First-principles data

r2SCAN meta-GGA gives Cl segregated at the Σ9 (221)[1-10] symmetric tilt grain boundary in fcc Rh (substitutional at a Rh site 1.7 Å from the GB plane, one solute per 0.87 nm²) (remark: this method missed its lab check) an energy change on moving the solute from a substitutional site in bulk Rh to the segregation site of -0.87 eV.